{"formula": "AlSb", "sg": "F-43m, #216", "case": "γ-line for a rigid shift of 1/2[1-10] on the (111) plane, in the glide set", "xc": "HSE06 on r2SCAN geometries", "remark": "not checked against measurements", "γ_us (normal relaxation only) [mJ/m²]": 3100}
{"formula": "InP", "sg": "P6_3mc, #186", "case": "γ-line for a rigid shift of 1/3[-1-123] on the (11-22) plane, between atomic planes 1.33 Å apart", "xc": "LDA on r2SCAN geometries", "remark": "not checked against measurements", "unstable stacking energy, atoms relaxed laterally as well as along the fault normal [mJ/m²]": 1547}
{"formula": "ZnTe", "sg": "F-43m, #216", "case": "γ-line for a rigid shift of 1/2[1-10] on the (111) plane, in the shuffle set, under 3% compressive strain along the plane's normal, counting the work against that constant stress", "xc": "PBEsol on r2SCAN geometries", "remark": "not checked against measurements", "γ_us (normal relaxation only) [mJ/m²]": 719}
{"formula": "PbSe", "sg": "Fm-3m, #225", "case": "γ-line for a rigid shift of 1/6[-1-12] on the (111) plane", "xc": "HSE06 on r2SCAN geometries", "remark": "not checked against measurements; the crystal is soft or unstable, so it depends on the cell's height", "γ_us (normal relaxation only) [mJ/m²]": 291, "generalized stacking fault energy (GSFE) at the end of the slip path, relaxed only normal to the fault plane [mJ/m²]": 277}